Simulation summary

NiPd in P4/mmm was studied in r²SCAN, where its ΔEf equals 0.03 eV/atom.